r²SCAN gives MgGa2GeN4 in Pmm2, #25 a lowest optical phonon frequency at Γ (imaginary shown as negative) of 143.9 1/cm, an average κL at 300 K of 64.83 W m-1 K-1 and an isotropic average of the lattice thermal conductivity tensor at 300 K in the absence of isotopic disorder of 69.88 W m-1 K-1.

r²SCAN gives CaCu3B in P4mm (on the lattice of CaPd3B) a lowest optical phonon frequency at Γ (imaginary shown as negative) of 90.40 1/cm.

DFT-LDA gives ZnRh2NiC in P4/mmm a lowest optical phonon frequency at Γ (imaginary shown as negative) of 82.13 1/cm.

r²SCAN+rVV10 gives Sn2ZrS4Te2 in P3m1 a lowest optical phonon frequency at Γ (imaginary shown as negative) of 16.94 1/cm.